{"compound": "AgInB2C2", "space_group": "P-3m1", "system": "at 3 GPa", "method": "DFT-r2SCAN", "density of electronic states g(E) within roughly 0.2 eV on either side of the Fermi level [states/eV per atom]": 0.175}